MgI2 (space group P6_3mc) / rev-vdW-DF2 / calculated smallest valence-to-conduction band gap at the same k-point: 3.569 eV